Simulation summary

At the DD-RSH-CAM level, germanium substituting for zinc in ordered inverse spinel O4SnZn2 (space group No. 91) (site 4a, first coordination shell 6 × O, average site–O distance 2.13 Å) shows a Ge–O nearest-neighbour bond length for charge +2 of 1.88 Å and an off-center displacement of Ge (charge state +2) of 0.07 Å.
At the HSE06 hybrid DFT level, germanium substituting for zinc in OZn shows a Ge–O nearest-neighbour bond length for charge +2 of 1.77 Å and an off-center displacement of Ge (charge state +2) of 0.01 Å.
According to DD-RSH-CAM, germanium substituting for zirconium in HfO4Zr (space group No. 65) has a Ge–O nearest-neighbour bond length for charge +2 of 1.80 Å, an off-center displacement of Ge (charge state +2) of 0.32 Å, a Ge–O nearest-neighbour bond length for charge +1 of 1.85 Å, an off-center displacement of Ge (charge state +1) of 0.18 Å, a Ge–O nearest-neighbour bond length for charge 0 of 1.93 Å and an off-center displacement of Ge (charge state 0) of 0.00 Å.
According to HSE06 hybrid DFT, germanium substituting for aluminum in normal spinel Al2MgO4 has a Ge–O nearest-neighbour bond length for charge +1 of 1.89 Å, an off-center displacement of Ge (charge state +1) of 0.00 Å, a Ge–O nearest-neighbour bond length for charge -1 of 2.19 Å and an off-center displacement of Ge (charge state -1) of 0.01 Å.
According to r2SCAN meta-GGA, germanium substituting for silicon in HfO4Si (space group No. 141) (remark: this charge state isn't settled) has a Ge–O nearest-neighbour bond length for charge +1 of 1.72 Å and an off-center displacement of Ge (charge state +1) of 0.14 Å.
According to DD-RSH-CAM, germanium substituting for indium in cubic In2O3 (site 8a, first coordination shell 6 × O, average site–O distance 2.18 Å) has a Ge–O nearest-neighbour bond length for charge +1 of 1.95 Å and an off-center displacement of Ge (charge state +1) of 0.00 Å.
According to DD-RSH-CAM, germanium substituting for lanthanum in C-type La2O3 (site 8a, first coordination shell 6 × O, average site–O distance 2.45 Å) has a Ge–O nearest-neighbour bond length for charge +1 of 1.76 Å, an off-center displacement of Ge (charge state +1) of 0.73 Å, a Ge–O nearest-neighbour bond length for charge -1 of 1.91 Å and an off-center displacement of Ge (charge state -1) of 0.61 Å.
According to HSE06 hybrid DFT, Ge on Zr's site in ZrO2 (space group Pca21) has a Ge–O nearest-neighbour bond length for charge +2 of 1.82 Å, an off-center displacement of Ge (charge state +2) of 0.38 Å, a Ge–O nearest-neighbour bond length for charge 0 of 1.85 Å, an off-center displacement of Ge (charge state 0) of 0.25 Å, a Ge–O nearest-neighbour bond length for charge -2 of 1.99 Å and an off-center displacement of Ge (charge state -2) of 0.27 Å.
At the r2SCAN meta-GGA level, germanium substituting for lead in O6Pb2TiZr (space group No. 160) (site 3a, first coordination shell 9 × O, average site–O distance 2.77 Å) (remark: this charge state isn't settled) shows a Ge–O nearest-neighbour bond length for charge +2 of 1.81 Å, an off-center displacement of Ge (charge state +2) of 1.54 Å, a Ge–O nearest-neighbour bond length for charge 0 of 1.95 Å and an off-center displacement of Ge (charge state 0) of 0.56 Å.
According to HSE06 hybrid DFT, germanium substituting for copper in cuprite (Cu2O) has a Ge–O nearest-neighbour bond length for charge +1 of 1.95 Å, an off-center displacement of Ge (charge state +1) of 0.66 Å, a Ge–O nearest-neighbour bond length for charge -1 of 1.73 Å and an off-center displacement of Ge (charge state -1) of 0.49 Å.
At the DD-RSH-CAM level, Ge on Dy's site in Dy2O3 (space group Ia-3) (on the 8a site with 6 O neighbours at a mean 2.28 Å) shows a Ge–O nearest-neighbour bond length for charge +1 of 1.95 Å, an off-center displacement of Ge (charge state +1) of 0.00 Å, a Ge–O nearest-neighbour bond length for charge -1 of 1.93 Å and an off-center displacement of Ge (charge state -1) of 0.37 Å.
At the r2SCAN meta-GGA level, germanium substituting for titanium in tetragonal O3PbTi shows a Ge–O nearest-neighbour bond length for charge 0 of 1.77 Å and an off-center displacement of Ge (charge state 0) of 0.03 Å.
At the DD-RSH-CAM level, Ge on Ta's site in B-Ta2O5 (space group C2/c) (remark: this charge state isn't settled) shows a Ge–O nearest-neighbour bond length for charge -3 of 1.89 Å and an off-center displacement of Ge (charge state -3) of 0.21 Å.
According to HSE06 hybrid DFT, Ge on Li's site in ferroelectric LiNbO3 (space group R3c) (remark: this charge state isn't settled) has a Ge–O nearest-neighbour bond length for charge +3 of 1.88 Å, an off-center displacement of Ge (charge state +3) of 0.16 Å, a Ge–O nearest-neighbour bond length for charge +1 of 2.22 Å and an off-center displacement of Ge (charge state +1) of 0.09 Å.